Bi incorporated on the Si sublattice in zircon (ZrSiO4) was studied in DD-RSH-CAM (remark: this method missed its lab check on levels), where its 300 K emission peak width (FWHM) for capture of a CBM electron by the 0 charge state equals 0.76 eV. the reaction AlH3(N(CH3)3)* → AlH3* + N(CH3)3* on Al-terminated θ-CuAl2(001) precovered with 0.5 iPr-amd per nm² (1.83 nm² cell, iPr-amd: N,N'-diisopropylacetamidinate) was studied in rev-vdW-DF2 (remark: this method missed its lab check on clean surfaces' barriers; only an estimate, as no saddle converged), where its energy barrier for the surface reaction from the adsorbed initial state equals 0.73 eV and its saddle-point energy with respect to the gaseous reactant equals -0.93 eV.